Calculated properties

- Mg2CdZnO4 (space group P-42m): r²SCAN hole mass (harmonic mean over directions) 0.878 m_e
- Na3Tl2Br5 (space group C2/m): GGA-PBEsol hole mass (harmonic mean over directions) 0.974 m_e
- trigonal RbNaPtF6 (space group P312): r²SCAN (remark: doubtful) hole mass (harmonic mean over directions) 8.916 m_e
- cubic BaSrGe2O6 (space group Fm-3m): r²SCAN (remark: doubtful) hole mass (harmonic mean over directions) 0.967 m_e
- trigonal GaAsSiTe (space group P3m1): r²SCAN+rVV10 hole mass (harmonic mean over directions) 0.206 m_e
- Mg2Zn4S5Se (space group P3m1): GGA-PBEsol hole mass (harmonic mean over directions) 0.427 m_e, shear modulus (Hill average) 25.99 GPa, Young's modulus (Hill average) 69.16 GPa, elastic constant C11 106.2 GPa, elastic constant C12 53.29 GPa
- hexagonal LiBeP (space group P63/mmc): GGA-PBEsol hole mass (harmonic mean over directions) 0.463 m_e, shear modulus (Hill average) 46.18 GPa, Young's modulus (Hill average) 109.4 GPa, elastic constant C11 220.4 GPa, elastic constant C12 54.74 GPa
- Y2InSbO7 (space group Ama2): HLE17 hole mass (harmonic mean over directions) 2.279 m_e
- orthorhombic zirconium orthogermanate (space group Cmmm): GGA-PBEsol hole mass (harmonic mean over directions) 1.696 m_e, shear modulus (Hill average) 107.3 GPa, Young's modulus (Hill average) 276.6 GPa, Poisson's ratio (Hill average) 0.288, longitudinal speed of sound in a polycrystal 7.982 km/s
- trigonal CsScCdI6 (space group P312): DFT-LDA (remark: doubtful) hole mass (harmonic mean over directions) 1.087 m_e
- Al2SeSCl2 (space group P-1): rVV10 hole mass (harmonic mean over directions) 1.224 m_e, shear modulus (Hill average) 10.44 GPa, Young's modulus (Hill average) 26.59 GPa, highest zone-centre vibration of the computed cell 537.6 cm⁻¹, energy of mixing from AlSCl and AlSeCl in the C2/m structure 0.952 meV/atom, Poisson's ratio (Hill average) 0.273
- rhombohedral calcium thioaluminate (space group R-3m): vdW-DF3-opt2 hole mass (harmonic mean over directions) 0.792 m_e, shear modulus (Hill average) 20.56 GPa, Young's modulus (Hill average) 52.82 GPa, elastic constant C11 92.33 GPa, elastic constant C12 37.40 GPa